DFT results

## Si5Se6 (C2/m)
HSE06 hybrid DFT results
density of states within about 0.4 eV of the Fermi level: 0.288 states/eV per atom

## Hf4TiSe5Te5 (P3m1)
r2SCAN+rVV10 results
density of states within about 0.4 eV of the Fermi level: 0.263 states/eV per atom

## orthorhombic Ta2NbC3 (No. 63)
SCAN results
density of states within about 0.4 eV of the Fermi level: 0.303 states/eV per atom

## tetragonal Pd4NiAgIn6 (No. 139)
HSEsol results
density of states within about 0.4 eV of the Fermi level: 0.225 states/eV per atom